Simulation summary

Q: What does DFT-LDA give for a rhenium atom occupying a germanium lattice site (Re_Ge) in cubic indium digermanate (substitution level 1/8) (remark: doubtful: the moment doesn't fit the electron count, so bands are partly filled on this k-mesh)?
A: The calculated widest gap near the Fermi level is 0.801 eV and the calculated gap between filled and empty levels is 0.000 eV.
Measurements on undoped In2Ge2O7 (C2/m) find a band gap of 4.43 eV.

Q: What does HSE12 give for CaSr2(110) (I4/mmm) (thickness t = 8.7 Å)?
A: The work function is 2.59 eV.

Q: What does rVV10 give for a nickel atom occupying a copper lattice site (Ni_Cu) in orthorhombic copper metagermanate (substitution level 1/6) (remark: not the ground state)?
A: The net spin moment of the cell is 6.963 μB and the largest spin moment on one atom is 1.602 μB.

Q: What does PBE0 give for beta-Sr2SiO4 (P21/c)?
A: The calculated widest gap near the Fermi level is 7.062 eV and the calculated gap between filled and empty levels is 7.062 eV.

Task: estimate the DFT (PBEsol) result for the (11-20) surface of V2GaC (R3m) (8.7 Å film).
Answer: density of states within about 0.2 eV of the Fermi level 0.762 states/eV per atom

Q: What does r²SCAN+SOC give for a neutral Nb vacancy in Ta5NbC6 (P-3m1) (48-atom cell, from the pure elements) (remark: doubtful: it includes the strain energy of another functional's geometry)?
A: The formation energy is 4.26 eV.

Q: What does SevenNet-0 (machine-learned potential) give for neutral carbon at an interstitial site (C_i) in Al3GaW3Ge2 (C2) (pure-element reservoirs, 27-atom supercell)?
A: The formation energy is 1.72 eV.

Q: What does DFT (PBEsol) give for a neutral palladium-site vacancy (V_Pd) (site 1 of 5) in Pd12Sc3Sb (P4/mmm) (calculated in a cell of 32 atoms)?
A: The density of states within about 0.4 eV of the Fermi level is 0.502 states/eV per atom.

Task: estimate the r²SCAN+SOC result for Se substituting for S (site 2 of 2) in CdHgS2 (Pna21) (1 in 16) (remark: doubtful: it includes the strain energy of another functional's geometry).
Answer: substitution energy 0.08 eV

Q: What does HSE06 hybrid DFT give for Co2La2B3C (P1) (remark: doubtful: it includes the strain energy of another functional's geometry)?
A: The energy of mixing from LaCoC2 and LaCoB2 in the Cc structure is 15.16 meV/atom.

Q: What does HSE06 hybrid DFT give for Nb5Si3 (I4/mcm)?
A: The density of states within about 0.4 eV of the Fermi level is 0.314 states/eV per atom.

Q: What does HSE12s give for the (010) surface of Ba2RuO2Se2 (C2/m) (10.0 Å film) (remark: doubtful: it includes the strain energy of another functional's geometry)?
A: The surface energy is 0.67 J/m².

Q: What does HSE06 hybrid DFT give for ScV2B6 (P6/mmm)?
A: The density of states within about 0.4 eV of the Fermi level is 0.251 states/eV per atom.

Q: What does DFT (PBEsol) give for a bromine atom occupying a tellurium lattice site (Br_Te) in 1T-palladium ditelluride (substitution level 1/18)?
A: The density of states within about 0.4 eV of the Fermi level is 0.462 states/eV per atom.

Task: estimate the r2SCAN meta-GGA result for BiSc5 (Cmmm).
Answer: formation energy -0.26 eV per atom

Q: What does SG4 give for a (110) film of Y3ZnGa2 (about 10 Å thick, with Sn for the outermost Ga)?
A: The calculated band gap is 0.00 eV.